Formula	Functional	Remark	Result
Fm-3m HoS(100) on P42/mmc PtS(101)	r²SCAN+rVV10	this method failed a lab check: work of separation	work of separation 2.17 J/m²
Cu<sub>3</sub>Al/a-ZrO<sub>2</sub> stack	DFT-r2SCAN	a learned potential made the glass	work function of the parted electrode 4.270 eV; unrelaxed work of separation 1.506 J/m²